Calculated properties

- CuHg2GaTe4 (I-4), (001) surface, ending in half a plane of CuHg over 2 Te: r²SCAN+rVV10 mean surface energy 0.54 J/m², mean tensile surface stress averaged over directions 0.3 N/m
- monoclinic CdNpO2(TeO3)2 (C2/m): r²SCAN+rVV10 computed least direct gap 1.49 eV, computed band gap with spin-orbit coupling 1.13 eV
- hexagonal La3CuSnSe7 (P63), zirconium-on-lanthanum substitution: DD-RSH-CAM transition level above valence band (+1/0) 1.80 eV, transition level below conduction band (+1/0) 0.64 eV, transition level above valence band (0/-1) 2.11 eV, transition level below conduction band (0/-1) 0.32 eV
- triclinic C11H18CdO10 (100) surface (P-1), O termination above H (out of CH2O), O, CH (out of CH2O), HO (out of CH2O), CHO (out of CH2O) and H: r²SCAN+rVV10 surface energy 0.3 J/m2
- rhombohedral LaSb5O12 (R-3m), vacant oxygen site, site 18h at 0.13 0.87 0.72: r²SCAN with HSE06 band edges (remark: further charges may be stable) zero phonon line (electron capture at charge +2) 2.51 eV, relaxation energy (electron capture at charge +2) 1.20 eV, mean phonon energy (electron capture at charge +2) 46 meV, lower bound on the Huang Rhys factor (electron capture at charge +2) 26.1, classical barrier to nonradiative capture (electron capture at charge +2) 0.36 eV, emission peak if radiative (electron capture at charge +2) 1.31 eV
- monoclinic BiIn3Te6 (P21/m), indium on the bismuth site: r²SCAN+rVV10 with HSE06 band edges (remark: further charges may be stable) unpaired electrons (charge -1) 1, unpaired electrons (charge -2) 0.00
- tetragonal barium trisulfide (001) surface (P-421m), 2 S termination above S, from the bulk band edges: r²SCAN+rVV10 ionization energy 6.1 eV
- Y2(CN2)3 (R-3c), O on N's site, in equilibrium with the phases into which the crystal would decompose: r²SCAN with HSE06 band edges formation energy with Fermi level at valence band top (charge +1) -0.05 eV, formation energy with Fermi level at valence band top (charge 0) 3.43 eV, formation energy with Fermi level at valence band top (charge -1) 6.41 eV
- FeAl3Si2 (Pbcn), dilute Ga solute: r2SCAN (remark: it replaces Si) heat of solution at saturation 0.16 eV, change of volume 2.9 Å³ per solute atom
- tetragonal Y14ScIn (001) surface (P4/mmm), Y2ScIn termination above 4 Y: r2SCAN work function 2.9 eV
- orthorhombic Zn2VN3 (Cmc21), nickel-on-zinc substitution: r²SCAN with HSE06 band edges (remark: further charges may be stable) emission width at 300 K (electron capture at charge +1) 0.37 eV
- BiAsO4 (P21/c), As vacancy: r²SCAN with HSE06 band edges unpaired electrons (charge +3) 4, unpaired electrons (charge +2) 1, unpaired electrons (charge +1) 0.00, unpaired electrons (charge -1) 2, unpaired electrons (charge -5) 0.00